Computed values

At the transition-state theory on r2SCAN+rVV10 level, the reaction Mo(CO)6 → Mo(CO)5* + CO* at a full inhibitor layer of hexanethiol (bound by HexSH → C6H13S* + ½ H2; 5.6 per nm²) on bare TiN(100) (1.78 nm² cell, gas at 10 Pa) (remark: not checked against measurements; from a constrained structure, not a true saddle; its electronic state is in doubt; the final products' energy is unknown; with estimated vibrations) shows a log10 of the net rate per site in s⁻¹, ignoring competing reactions (150 °C) of -99.2, a log10 of the net rate per site in s⁻¹, ignoring competing reactions (250 °C) of -80.6 and a log10 of the net rate per site in s⁻¹, ignoring competing reactions (350 °C) of -68.0.
At the transition-state theory on r2SCAN+rVV10 level, the reaction Si-H* + MoCl5 → Si-MoCl4* + HCl on Si0.5Ge0.5(100)-2×1 surface with one hydrogen atom bonded to each end of every dimer (lateral cell area 1.22 nm², under 10 Pa of gas) (remark: this method missed its lab check on sticking probabilities; one random arrangement of the alloy; with estimated vibrations) shows a log10 of the net rate per site in s⁻¹, ignoring competing reactions (150 °C) of 0.7, a log10 of the net rate per site in s⁻¹, ignoring competing reactions (250 °C) of 0.5, a log10 of the net rate per site in s⁻¹, ignoring competing reactions (350 °C) of 0.4 and a log10 of the net rate per site in s⁻¹, ignoring competing reactions (450 °C) of 0.4.
According to transition-state theory on rev-vdW-DF2//r2SCAN+rVV10, the reaction O-H* + Ru(EtCp)2 → O-Ru(EtCp)* + EtCpH (Ru(EtCp)2 = bis(ethylcyclopentadienyl)ruthenium) at a full inhibitor layer of acetylacetone (enol) (bound by Hacac + OH* → C5H7O2* + H2O; 2.5 per nm²) on disordered RuO2 layer on Ru(0001), with 3.8 OH per nm² (a model of ruthenium's native oxide) (1.57 nm² cell, gas at 10 Pa) (remark: not checked against measurements; its electronic state is in doubt; one patch of a glass that a learned potential made; with estimated vibrations) has a log10 of the net rate per site in s⁻¹, ignoring competing reactions (150 °C) of -30.9, a log10 of the net rate per site in s⁻¹, ignoring competing reactions (250 °C) of -25.3 and a log10 of the net rate per site in s⁻¹, ignoring competing reactions (350 °C) of -21.5.
According to transition-state theory on optB88-vdW//r2SCAN+rVV10, the reaction O-H* + Si(nPr)Cl3 → O-Si(nPr)Cl2* + HCl (Si(nPr)Cl3 = trichloro(propyl)silane) on amorphous HfO2 film surface with an areal OH density of 6.7/nm² (lateral cell area 1.19 nm², under 10 Pa of gas) (remark: r2SCAN+rVV10 missed its lab check on sticking probabilities; a higher saddle may lie on the way; includes a rearrangement of the surface; one patch of a glass that a learned potential made; other bonds change too; the saddle may be that of another motion) has a log10 of the net rate per site in s⁻¹, ignoring competing reactions (150 °C) of 3.9, a log10 of the net rate per site in s⁻¹, ignoring competing reactions (250 °C) of 3.0, a log10 of the net rate per site in s⁻¹, ignoring competing reactions (350 °C) of 2.3 and a log10 of the net rate per site in s⁻¹, ignoring competing reactions (450 °C) of 1.8.
According to transition-state theory on optB88-vdW//r2SCAN+rVV10, the reaction Si-H* + RuCp2 → Si-Ru(C5H5)* + CpH (with further changes of bonds; RuCp2 = bis(cyclopentadienyl)ruthenium) on silicon (100)-(2×1) surface in which every dimer carries one OH group and one hydrogen atom (OH always on the same side of the row) (lateral cell area 1.18 nm², under 10 Pa of gas) (remark: r2SCAN+rVV10 missed its lab check on sticking probabilities; other bonds change too) has a log10 of the net rate per site in s⁻¹, ignoring competing reactions (150 °C) of -15.3, a log10 of the net rate per site in s⁻¹, ignoring competing reactions (250 °C) of -12.2, a log10 of the net rate per site in s⁻¹, ignoring competing reactions (350 °C) of -10.1 and a log10 of the net rate per site in s⁻¹, ignoring competing reactions (450 °C) of -8.5.
According to transition-state theory on ωB97M-V//r2SCAN+rVV10, the reaction C10H23OSi* + H2 → C10H24OSi + H* at a full inhibitor layer of (dimethylamino)dimethyl(octyl)silane (bound by SiMe2(nOct)(NMe2) + H* → SiC10H23* + C2H7N; 2.7 per nm²) on amorphous Al2O3 film surface with an areal OH density of 7.2/nm² (lateral cell area 1.11 nm², under 10 Pa of gas) (remark: r2SCAN+rVV10 missed its lab check on layers' densities and losses; crowded by its periodic images; includes a surface proton's move; one patch of a glass that a learned potential made; the loss may only thin the layer; the slab has a lower form) has a log10 of the net rate per site in s⁻¹, ignoring competing reactions (150 °C) of -22.8, a log10 of the net rate per site in s⁻¹, ignoring competing reactions (250 °C) of -16.3, a log10 of the net rate per site in s⁻¹, ignoring competing reactions (350 °C) of -12.2 and a log10 of the net rate per site in s⁻¹, ignoring competing reactions (450 °C) of -9.9.
At the transition-state theory on rev-vdW-DF2//r2SCAN+rVV10 level, the reaction RuO4 → RuO3* + O* on Ru(10-10) (clean surface) (lateral cell area 0.92 nm², under 10 Pa of gas) (remark: this method missed its lab check on sticking probabilities; a bond of the adsorbed molecule is much longer than in the gas; a higher saddle may lie on the way; its electronic state is in doubt; other bonds change too; r2SCAN+rVV10's magnetism here may be an artefact; the product can fall back, so it assumes a further step that takes 1 s) shows a log10 of the net rate per site in s⁻¹, ignoring competing reactions (150 °C) of -2.6, a log10 of the net rate per site in s⁻¹, ignoring competing reactions (250 °C) of -2.0, a log10 of the net rate per site in s⁻¹, ignoring competing reactions (350 °C) of -1.7 and a log10 of the net rate per site in s⁻¹, ignoring competing reactions (450 °C) of -1.4.
At the transition-state theory on optB88-vdW//r2SCAN+rVV10 level, the reaction Ru(dmbd)(CO)3 → Ru(dmbd)(CO)2* + CO (Ru(dmbd)(CO)3 = tricarbonyl(2,3-dimethylbutadiene)ruthenium) on amorphous InGaZnO4 with 6.9 OH per nm² (1.16 nm² cell, gas at 10 Pa) (remark: r2SCAN+rVV10 missed its lab check on sticking probabilities; one patch of a glass that a learned potential made; the slab has a lower form) shows a log10 of the net rate per site in s⁻¹, ignoring competing reactions (150 °C) of -7.0, a log10 of the net rate per site in s⁻¹, ignoring competing reactions (250 °C) of -6.0, a log10 of the net rate per site in s⁻¹, ignoring competing reactions (350 °C) of -5.2 and a log10 of the net rate per site in s⁻¹, ignoring competing reactions (450 °C) of -4.7.
At the transition-state theory on rev-vdW-DF2//r2SCAN+rVV10 level, the reaction CCTBA → Co2(CO)5(C6H10)* + CO (CCTBA = dicobalt hexacarbonyl tert-butylacetylene) on amorphous Si3N4 with 4.3 NH2 and 4.3 NH per nm² (1.16 nm² cell, gas at 10 Pa) (remark: this method missed its lab check on sticking probabilities; a lower, reacted state exists; its edge-sharing tetrahedra may be unusually reactive; one patch of a glass that a learned potential made; the adsorbed and transition states count from slightly different forms of the surface; the reference surface relaxed to a lower form; the slab has a lower form) shows a log10 of the net rate per site in s⁻¹, ignoring competing reactions (150 °C) of -7.6, a log10 of the net rate per site in s⁻¹, ignoring competing reactions (250 °C) of -6.2, a log10 of the net rate per site in s⁻¹, ignoring competing reactions (350 °C) of -5.2 and a log10 of the net rate per site in s⁻¹, ignoring competing reactions (450 °C) of -4.5.
At the transition-state theory on r2SCAN+rVV10 level, the reaction O-H* + Ru(acac)2(CO)2 → O-Ru(acac)(CO)2* + Hacac (Ru(acac)2(CO)2 = bis(acetylacetonato)dicarbonylruthenium) at a full inhibitor layer of (dimethylamino)trimethylsilane (bound by SiMe3(NMe2) + H* → SiC3H9* + C2H7N; 0.7 per nm²) on methylated amorphous SiO2 (a model of SiOCH), with 2.8 Si-CH3 and 1.4 OH per nm² (1.45 nm² cell, gas at 10 Pa) (remark: not checked against measurements; from a constrained structure, not a true saddle; one patch of a glass that a learned potential made; the slab may have a lower form; the top may be a constrained point on the way into the layer; with estimated vibrations) shows a log10 of the net rate per site in s⁻¹, ignoring competing reactions (150 °C) of -15.6, a log10 of the net rate per site in s⁻¹, ignoring competing reactions (250 °C) of -12.1 and a log10 of the net rate per site in s⁻¹, ignoring competing reactions (350 °C) of -10.1.
At the transition-state theory on optB88-vdW//r2SCAN+rVV10 level, the reaction RuO4 → RuO3(H)* + O(H)* (in which its Ru-O bond parts, with what it took from the surface in brackets) on hydrogen-terminated 4H-SiC(0001) surface with one H bonded to each topmost Si (lateral cell area 0.98 nm², under 10 Pa of gas) (remark: r2SCAN+rVV10 missed its lab check on sticking probabilities; a structure isn't fully relaxed; on the hexagonally stacked one of this polytype's two terraces) shows a log10 of the net rate per site in s⁻¹, ignoring competing reactions (150 °C) of -8.5, a log10 of the net rate per site in s⁻¹, ignoring competing reactions (250 °C) of -4.6, a log10 of the net rate per site in s⁻¹, ignoring competing reactions (350 °C) of -1.9 and a log10 of the net rate per site in s⁻¹, ignoring competing reactions (450 °C) of -0.3.
At the transition-state theory on HSE06-D3(BJ)//r2SCAN+rVV10 level, the reaction Mo(PhEt)* + H2 → Mo(H2)* + PhEt on amorphous WO3 with 4.1 OH per nm² (a model of tungsten's native oxide), carrying the product of Mo(PhEt)2 → Mo(PhEt)* + PhEt (1.46 nm² cell, gas at 10 Pa) (remark: not checked against measurements; a lower path may exist; from a constrained structure, not a true saddle; one patch of a glass that a learned potential made; the precursor's own reaction is doubtful; with estimated vibrations) shows a log10 of the net rate per site in s⁻¹, ignoring competing reactions (150 °C) of -11.5, a log10 of the net rate per site in s⁻¹, ignoring competing reactions (250 °C) of -8.5, a log10 of the net rate per site in s⁻¹, ignoring competing reactions (350 °C) of -6.5 and a log10 of the net rate per site in s⁻¹, ignoring competing reactions (450 °C) of -5.0.
At the transition-state theory on ωB97M-V//r2SCAN+rVV10 level, the reaction MoO2Br* + H2 → MoHO2* + HBr on hydroxylated monoclinic ZrO2(-111) (4.5 bridging OH per nm²) bearing the product of O-H* + MoO2Br2 → O-MoO2Br* + HBr (lateral cell area 1.33 nm², under 10 Pa of gas) (remark: not checked against measurements; the adsorbed and transition states count from slightly different forms of the surface; the reference surface relaxed to a lower form) shows a log10 of the net rate per site in s⁻¹, ignoring competing reactions (150 °C) of -17.2, a log10 of the net rate per site in s⁻¹, ignoring competing reactions (250 °C) of -13.4, a log10 of the net rate per site in s⁻¹, ignoring competing reactions (350 °C) of -10.8 and a log10 of the net rate per site in s⁻¹, ignoring competing reactions (450 °C) of -9.0.
According to transition-state theory on HSE06-D3(BJ)//r2SCAN+rVV10, the reaction MoCl5 → MoCl4* + Cl* at a full inhibitor layer of aniline (bound by aniline + OH* → C6H6N* + H2O; 4.9 per nm²), less one molecule per cell, on hydroxylated wurtzite ZnO(0001), with 5.6 bridging OH per nm² (1.44 nm² cell, gas at 10 Pa) (remark: not checked against measurements; from a constrained structure, not a true saddle; in the adsorbed product the ligand only bridges to the surface; its electronic state is in doubt; other bonds change too; the adsorbed precursor is ionized, so this holds only at about one per cell; the inhibitors move aside, over an unknown barrier; the polar slab has an unscreened field; the product can fall back, so it assumes a further step that takes 1 s; the top may be a constrained point on the way into the layer; the top of the way in, as none of the reaction's own was located; with estimated vibrations) has a log10 of the net rate per site in s⁻¹, ignoring competing reactions (250 °C) of 0.5, a log10 of the net rate per site in s⁻¹, ignoring competing reactions (400 °C) of -2.9 and a log10 of the net rate per site in s⁻¹, ignoring competing reactions (550 °C) of -5.1.
According to transition-state theory on rev-vdW-DF2//r2SCAN+rVV10, the reaction MoO2Cl2 → MoO2Cl* + Cl* at a full inhibitor layer of CF3C2H4SH (bound by CF3C2H4SH → C3H4SF3* + ½ H2; 5.9 per nm²) on bare Mo(110) (1.54 nm² cell, gas at 10 Pa) (remark: not checked against measurements; from a constrained structure, not a true saddle; its electronic state is in doubt; the inhibitors move aside, over an unknown barrier; the rate leaves out the wait in a deeper state, so may be far too fast; the top may be a constrained point on the way into the layer; with estimated vibrations) has a log10 of the net rate per site in s⁻¹, ignoring competing reactions (250 °C) of -32.7, a log10 of the net rate per site in s⁻¹, ignoring competing reactions (400 °C) of -25.5 and a log10 of the net rate per site in s⁻¹, ignoring competing reactions (550 °C) of -20.9.
According to transition-state theory on optB88-vdW//r2SCAN+rVV10, the reaction C4H9S* + H2O → Et2S + OH* at a full inhibitor layer of diethyl sulfide (bound by Et2S → C4H9S* + ½ H2; 2.7 per nm²) on Cu(111) (clean surface) (lateral cell area 1.48 nm², under 10 Pa of gas) (remark: r2SCAN+rVV10 missed its lab check on layers' densities and losses) has a log10 of the net rate per site in s⁻¹, ignoring competing reactions (150 °C) of -1.6, a log10 of the net rate per site in s⁻¹, ignoring competing reactions (250 °C) of -1.1, a log10 of the net rate per site in s⁻¹, ignoring competing reactions (350 °C) of -0.8 and a log10 of the net rate per site in s⁻¹, ignoring competing reactions (450 °C) of -0.5.
At the transition-state theory on optB88-vdW//r2SCAN+rVV10 level, the reaction HfCp(NMe2)3 → Hf(C5H5)(NMe2)2* + NMe2* (HfCp(NMe2)3 = (cyclopentadienyl)tris(dimethylamido)hafnium) at a full inhibitor layer of (dimethylamino)dimethyl(octyl)silane (bound by SiMe2(nOct)(NMe2) → SiC11H26N* + CH3*; 1.3 per nm²) on W(110) (clean surface) (lateral cell area 1.48 nm², under 10 Pa of gas) (remark: not checked against measurements; an unconfirmed saddle; the inhibitors move aside, over an unknown barrier; the product can fall back, so it assumes a further step that takes 1 s; with estimated vibrations) shows a log10 of the net rate per site in s⁻¹, ignoring competing reactions (150 °C) of -24.4, a log10 of the net rate per site in s⁻¹, ignoring competing reactions (250 °C) of -23.5 and a log10 of the net rate per site in s⁻¹, ignoring competing reactions (350 °C) of -23.0.
According to transition-state theory on optB88-vdW//r2SCAN+rVV10, the reaction Hf(NMe2)4 → Hf(NMe2)3* + NMe2* (Hf(NMe2)4 = tetrakis(dimethylamido)hafnium) at a full inhibitor layer of aniline (bound by aniline → C6H6N* + H*; 3.6 per nm²) on pristine Si–Co–Si trilayer-terminated CoSi2(111) (lateral cell area 1.10 nm², under 10 Pa of gas) (remark: not checked against measurements; a surface atom is drawn up, over an unknown barrier; from a constrained structure, not a true saddle; the final products' energy is unknown; with estimated vibrations) has a log10 of the net rate per site in s⁻¹, ignoring competing reactions (150 °C) of -41.8, a log10 of the net rate per site in s⁻¹, ignoring competing reactions (250 °C) of -35.3 and a log10 of the net rate per site in s⁻¹, ignoring competing reactions (350 °C) of -30.9.
At the transition-state theory on optB88-vdW//r2SCAN+rVV10 level, the reaction HfCl4 → HfCl3* + Cl* at a full inhibitor layer of butylphosphonic acid (bound by BuPO3H2 → PC4H10O3* + ½ H2; 5.2 per nm²) on clean distorted cubic-phase TaN(100) (lateral cell area 1.54 nm², under 10 Pa of gas) (remark: not checked against measurements; a structure isn't fully relaxed; from a constrained structure, not a true saddle; its electronic state is in doubt; the final products' energy is unknown; the ideal slab's distortion is peculiar to this cell; with estimated vibrations) shows a log10 of the net rate per site in s⁻¹, ignoring competing reactions (150 °C) of -74.8, a log10 of the net rate per site in s⁻¹, ignoring competing reactions (250 °C) of -60.7 and a log10 of the net rate per site in s⁻¹, ignoring competing reactions (350 °C) of -51.1.